First-principles data

Within HISS, N-decorated O vacancy near the interface of amorphous Al₂O₃ on amorphous InGaZnO₄ (1.6 Å into the amorphous InGaZnO4 from interface 2) (remark: one site in one model; one charge is only metastable; the glass itself may hold the carrier; includes a wider rearrangement of the stack; an unsure charge correction; the same calculation in HSE06 missed its lab check) is found to have a transition level above valence band of amorphous InGaZnO4 (+3/+2) of 3.85 eV.
Within r2SCAN meta-GGA, N_O + H near the interface of amorphous SiO₂ on amorphous InGaZnO₄ (1.3 Å into the amorphous InGaZnO4 from interface 1) (remark: one site in one model; a metastable level in HSE06; the glass itself may hold the carrier; the passivant doesn't stay bonded at the defect; its depth differs with its charge; the same calculation in HSE06 missed its lab check) is found to have a transition level above valence band of amorphous InGaZnO4 (+2/+1) of 0.20 eV and a transition level above valence band of amorphous InGaZnO4 (+1/0) of 0.70 eV.
Within HISS, C_O near the a-HfO₂/a-InGaZnO₄ interface (0.9 Å into the amorphous InGaZnO4 from interface 1) (remark: one site in one model; one charge is only metastable; includes a wider rearrangement of the stack; the same calculation in HSE06 missed its lab check) is found to have a transition level above valence band of amorphous InGaZnO4 (+4/+3) of 5.00 eV, a transition level above valence band of amorphous InGaZnO4 (+2/+1) of 4.74 eV, a transition level above valence band of amorphous InGaZnO4 (0/-1) of 6.11 eV and a transition level above valence band of amorphous InGaZnO4 (0/-2) of 4.76 eV.